First-principles data

r2SCAN+rVV10 gives a (100)-oriented surface of CoFeCaC2 (I-4m2) (t_film = 5.1 Å) a work function Φ of 4.21 eV. PBEsol gives neutral interstitial B in Fe3MnN4 (I-42m) (cell size N_atoms = 32) a mean density of states in a window of roughly ±0.4 eV centred on EF of 0.661 states/eV per atom. HSEsol gives a (110) film of MgNbCo2 (about 11 Å thick) (remark: doubtful) a work function Φ of 4.33 eV. HSE06 predicts that Ag on the Zn site in chalcopyrite-type SnZnP2 (sublattice concentration 1/8) (remark: doubtful: it includes the strain energy of another functional's geometry) has an energy of substitution of 1.91 eV. HSE06 gives a (100)-oriented surface of Zr2N2O (I4/mmm) (t_film = 12.0 Å) a calculated Eg^dir of 3.469 eV. r2SCAN+rVV10 predicts that a (001)-oriented surface of wolframite-type WFeO4 (t_film = 7.4 Å) has a maximum atom-resolved spin moment of 3.533 μB. rVV10 predicts that S on the Sb site in SbAsTe3 (C2/m) (sublattice concentration 1/6) has a mean density of states in a window of roughly ±0.4 eV centred on EF of 0.250 states/eV per atom. r2SCAN+D3(BJ)-ATM gives a (100)-oriented surface of Zn2CdSTe2 (I-4m2) (t_film = 4.2 Å) a calculated VBM–CBM gap of 1.97 eV.